DFT results

At the r²SCAN with spin-orbit coupling level, chalcopyrite MgSnSb2 shows a band gap by r2SCAN with spin-orbit coupling of 0.63 eV.
According to r²SCAN with spin-orbit coupling, monoclinic Ba2 Hg3 Sn1 (Cm, no. 8) has a band gap by r2SCAN with spin-orbit coupling of 0.00 eV.